Computed values

formula, case, functional, remark, result
α-cristobalite SiO2(101) at a hydroxyl coverage of 4.9 nm⁻² (one OH per silanol Si), "reaction Ta-O-H* + GaMe3 → Ta-O-GaMe2* + CH4 (next cycle's ligand exchange; following O-H* + TaCl5 → O-TaCl4* + HCl and then O-TaCl4* + H2O → O-TaCl3(OH)* + HCl and then O-TaCl3(OH)* + H2O → O-TaCl2(OH)2* + HCl and then O-TaCl2(OH)2* + H2O → O-TaCl(OH)3* + HCl and then O-TaCl(OH)3* + H2O → O-Ta(OH)4* + HCl; the grafted Ta is bonded to one O and one OH of the surface), 1.63 nm² surface cell", r2SCAN+rVV10, -, vacuum-aligned highest occupied eigenvalue of the initial slab -7.53 eV; lowest unoccupied orbital energy of the unreacted slab on the vacuum scale -1.79 eV
hydrogen-passivated Ge(100)-2×1 surface with one hydrogen atom on each dimer atom, "etch step F2(g) → F (on a further Ge and a further Ge) + F (on the site's neighbour Ge), with the surface's Ge-Ge parted (the first reaction of F2 near the Ge-Ge back bond of (*Ge)2(*GeH)GeF), 1.28 nm² supercell", r2SCAN+rVV10, "its k-points omit Γ, so the gap may be too wide", "pre-reaction highest occupied energy level of the slab with respect to vacuum -5.22 eV; slab conduction band minimum (CBM) including surface states, relative to vacuum, before reaction -3.83 eV"